First-principles data

At the DFT-LDA level, As1 Pd2 Se3 Te3 (space group No. 146) shows a volume per atom of 21.6 A^3/atom.
At the r2SCAN meta-GGA level, Ca1 Pt1 Sn1 (space group No. 62) shows a volume per atom of 22.4 A^3/atom.